{"formula": "amorphous In-Ga oxide (In:Ga = 1:5)", "case": "Ga atom (bonded to 4 O; 3.10 Å from the defect) at an O vacancy holding one H (charge +1; as H on metal; the missing O was bonded to 1 In and 2 Ga; nearest metals Ga at 1.7 Å, In at 2.1 Å, Ga at 2.3 Å, Ga at 3.2 Å and Ga at 3.4 Å)", "xc": "r2SCAN", "remark": "not checked against measurements; a learned potential made the glass; without the cell's charged background, about 0.2 eV higher per unit of positive charge; with the core hole its sign may differ", "initial-state Ga 1s binding-energy shift (relative to its element's mean in the defect-free film) [eV]": -0.05, "initial-state Ga 1s binding-energy shift (relative to the same atom without the defect) [eV]": 0.06}
{"formula": "amorphous gallium zinc oxide with an atomic Ga:Zn ratio of 5:1", "case": "Ga atom (bonded to 4 O; 3.91 Å from the defect) (the higher in shift of 2 such) at interstitial H (charge -1; as H on metal; nearest metals Ga at 1.6 Å, Ga at 1.7 Å, Ga at 2.8 Å, Ga at 3.0 Å and Ga at 3.1 Å)", "xc": "r2SCAN", "remark": "not checked against measurements; a learned potential made the glass; usually not the lowest form at this charge; without the cell's charged background, about 0.2 eV higher per unit of positive charge; with the core hole its sign may differ", "initial-state Ga 1s binding-energy shift (relative to its element's mean in the defect-free film) [eV]": 0.39, "initial-state Ga 1s binding-energy shift (relative to the same atom without the defect) [eV]": 0.00}
{"formula": "amorphous In-Ga-Zn oxide (In:Ga:Zn = 1:4:1)", "case": "Ga atom (bonded to 4 O; 3.11 Å from the defect) at interstitial H (charge -1; as H on metal; nearest metals Ga at 1.6 Å, Ga at 1.6 Å, Ga at 2.5 Å, Ga at 3.1 Å and Ga at 3.3 Å)", "xc": "r2SCAN", "remark": "not checked against measurements; a learned potential made the glass; usually not the lowest form at this charge; includes a lasting rearrangement of the glass; without the cell's charged background, about 0.2 eV higher per unit of positive charge; with the core hole its sign may differ", "initial-state Ga 1s binding-energy shift (relative to its element's mean in the defect-free film) [eV]": 0.32, "initial-state Ga 1s binding-energy shift (relative to the same atom without the defect) [eV]": -0.37}
{"formula": "amorphous In-Ga-Zn oxide (In:Ga:Zn = 1:3:2)", "case": "Ga atom (bonded to 4 O; 3.61 Å from the defect) at interstitial H (charge +1; as a hydroxyl; nearest metals Ga at 2.3 Å, Zn at 2.4 Å, Zn at 2.5 Å, Zn at 2.7 Å and Ga at 2.9 Å)", "xc": "r2SCAN", "remark": "not checked against measurements; a learned potential made the glass; includes a lasting rearrangement of the glass; without the cell's charged background, about 0.2 eV higher per unit of positive charge; with the core hole its sign may differ", "initial-state Ga 1s binding-energy shift (relative to its element's mean in the defect-free film) [eV]": -0.06, "initial-state Ga 1s binding-energy shift (relative to the same atom without the defect) [eV]": 0.00}
{"formula": "amorphous Ga2O3", "case": "Ga atom (bonded to 4 O; to 5 O without the defect; 2.13 Å from the defect) at an O vacancy (charge 0; the missing O was bonded to 3 Ga; nearest metals Ga at 1.7 Å, Ga at 1.7 Å, Ga at 2.1 Å, Ga at 3.1 Å and Ga at 3.2 Å)", "xc": "r2SCAN", "remark": "not checked against measurements; a learned potential made the glass; with the core hole its sign may differ", "initial-state Ga 1s binding-energy shift (relative to its element's mean in the defect-free film) [eV]": 0.12, "initial-state Ga 1s binding-energy shift (relative to the same atom without the defect) [eV]": 0.60}
{"formula": "a-InGaZnO4 (low density, 4.75 g/cc)", "case": "Ga atom (neighbours O at 1.81, 1.84 and 1.92 Å; H at 1.63 Å; nearest metal Zn at 2.95 Å; 1.63 Å from the defect) at an O vacancy with one H 4.1 Å away (charge +1; as H on metal; the missing O was bonded to 2 Ga and 1 Zn; the metals nearest to the vacant site are Zn at 2.0 Å, Ga at 2.5 Å, Ga at 3.3 Å, In at 3.6 Å and In at 3.7 Å)", "xc": "r2SCAN", "remark": "not checked against measurements; a learned potential made the glass; includes a lasting rearrangement of the glass; without the cell's charged background, about 0.2 eV higher per unit of positive charge; with the core hole its sign may differ", "initial-state Ga 1s binding-energy shift (relative to its element's mean in the defect-free film) [eV]": 0.68, "initial-state Ga 1s binding-energy shift (relative to the same atom without the defect) [eV]": 0.42}